First-principles data

formula & space group & case & theory & shortest S-Al distance [Å] & shortest S-Ru distance [Å] & distance of S from the nearest ideal Al site [Å] & length of S's hop [Å] \\
\hline
tetragonal Ru2Al3 & No. 139 & S hopping between interstitial positions, rate-limiting transition state for 3D diffusion, S with 2 Al and 3 Ru neighbors & DFT-r2SCAN & 2.08 & 2.08 & 1.52 & 2.05 \\